Calculated properties

Q: What does HSE06-D3(BJ)//r2SCAN+rVV10 give for the reaction AsH3(g) + Cl* → AsH2* + HCl(g) (exchange with a surface group; the two bonds swap partners) at a surface Ge atom next to Ge on Si(001) surface with a 2×1 surface unit cell and Cl termination (2.36 nm² surface cell) (remark: not checked against measurements)?
A: The energy barrier measured from the adsorbed state is 0.69 eV, the ETS − E(separated reactants) is 0.50 eV and the Eb,rev referenced to the adsorbed products is 0.49 eV.

Q: What does HSE give for a F–Li defect pair (F_{O}–Li_{Zn}) in monoclinic GaInO₄Zn (P2/m) (ordered cation distribution, stable (not metastable) configuration for each charge state) (remark: the supercell may bias an open shell's anisotropy; a charge isn't stable at this strain; not checked against measurements)?
A: The Fermi level above EV at which the stable charge state changes between +2 and +1, with -2% biaxial strain in the (001) plane is 0.237 eV and the Fermi level above EV at which the stable charge state changes between +2 and +1, with +2% biaxial strain in the (001) plane is -0.054 eV.

Q: What does r2SCAN+rVV10 give for the band of the O-H stretch of OH bonded to Si (2 modes per cell) at the reacting site before the step O-H* + SiPh(OMe)3 → O-SiPh(OMe)2* + MeOH on amorphous SiO₂ surface with 4.1 OH groups per nm² (cell area 1.5 nm²) (remark: one small patch, and a learned potential made the glass)?
A: The mean length of the bonds involved in the stretch is 0.959 angstrom and the bond-parallel Cartesian force constant k∥ between the two bonded atoms is 50.8 eV/Å².

Task: estimate the harmonic transition-state theory on rev-vdW-DF2 result for CH₃C* → CH₃* + C* on Al-terminated Al₃Ti(110) (remark: this method missed its lab check on barriers).
Answer: base-10 logarithm of the forward reaction rate constant in s⁻¹ at 200 °C -5.2, base-10 logarithm of the forward reaction rate constant in s⁻¹ at 300 °C -2.0 and base-10 logarithm of the forward reaction rate constant in s⁻¹ at 400 °C 0.2

Q: What does transition-state theory on r2SCAN+rVV10 give for the reaction AlEt3 → C6H14Al* + H* (by C-H scission; AlEt3 = triethylaluminium) on bare Cu(111) (0.88 nm² cell, gas at 10 Pa) (remark: this method missed its lab check on sticking probabilities; crowded by its periodic images)?
A: The Arrhenius activation energy of the surface reaction starting from the adsorbed state at 250 °C is 0.84 eV, the log10 of the first-order pre-exponential factor for reaction of the adsorbed species in s⁻¹ at 250 °C is 13.3, the common logarithm of the forward reaction rate coefficient (per second, from the adsorbed state) at 250 °C is 5.3, the log10(k_rev/s⁻¹) at 250 °C is 6.5 and the log10 of the reaction probability at 250 °C is -0.1.

Q: What does HSE give for interstitial H atom in the vicinity of the a-SiO₂/a-InGaZnO₄ interface (d = 1.0 Å from interface 1 into a-InGaZnO₄, bonding: 1 O (q = +1), 2 Ga (q = -1)) (remark: one site in one model; one charge is only metastable; this method missed its lab check; includes rebonding)?
A: The ΔQ (+1/-1) is 20.0 amu^½ Å.

Q: What does B2GP-PLYP-D3(BJ)//ωB97X-D3(BJ) give for gaseous SiHFI2 (name: fluorodiiodosilane) (remark: not checked against measurements)?
A: The EA_ad is 1.10 eV and the anion VDE is 2.51 eV.

Q: What does one-shot HSE06 on r2SCAN+rVV10 orbitals and geometries give for a free-standing (001) slab of antipolar orthorhombic (Pbca) HfO₂ with 6 cation layers (orientation given for a 10.0 × 5.2 × 5.0 Å bulk cell, each surface carrying 5 adsorbed H₂O per 52 Å²) (remark: not checked against measurements; some molecules are loosely bound and turn easily; sensitive to the arrangement of H)?
A: The ionisation energy change ΔIE from the bare film (bulk band-edge reference, two-face average) is -1.54 eV.

Q: What does ωB97M-V//ωB97X-D3(BJ) give for the gas-phase dissociation SiFClI⁻ → SiClI + F⁻ (remark: not checked against measurements)?
A: The ΔE_diss(0 K) is 4.31 eV.

Q: What does scalar-relativistic r2SCAN give for the oxygen–hafnium neutral-atom pair in isolation (ΔE = E_pair − ΣE_atom, lowest electronic state identified) (remark: not checked against measurements; lacks spin-orbit coupling, which matters here)?
A: The energy relative to the separated atoms at R = 0.8 Å is 141.1 eV, the energy relative to the separated atoms at R = 0.9 Å is 78.76 eV, the energy relative to the separated atoms at R = 1 Å is 43.32 eV, the energy relative to the separated atoms at R = 1.1 Å is 22.20 eV, the energy relative to the separated atoms at R = 1.2 Å is 9.138 eV and the energy relative to the separated atoms at R = 1.3 Å is 1.028 eV.

Q: What does ωB97M-V/SMD//B3LYP-D4 give for Si-N bond breaking by H₃PO₄(aq) in SiCN modeled as a Si(NH₂)₃-N(CH₃)SiH₃ cluster (3 additional explicit waters, etchant concentration 1 mol/L, associative mechanism, alternative to the lowest-energy path located) (remark: this method missed its lab check; ωB97M-V's Si-N barriers are far below those from measured etch rates)?
A: The largest free energy barrier at 25 °C measured from the reactants or any preceding minimum is 27.8 kJ mol⁻¹.

Q: What does r2SCAN+rVV10 give for a C atom (in C6H5CoO; bonded to H, 2 C and Co; one of 5 alike) of reacted CoCp(CO)2 (split into C6H5CoO (on Ru) and CO (on Ru)) on clean Ru(0001) surface (coverage 0.99 × 10¹⁴ cm⁻²) (remark: other products may be lower)?
A: The C–H bond length is 1.08 angstrom, the min. C-C bond distance is 1.42 angstrom, the max. C-C bond distance is 1.43 angstrom, the C–Co bond length is 2.08 angstrom and the vertical offset Δz from the highest non-H atom of the pre-adsorption surface is 3.4 angstrom.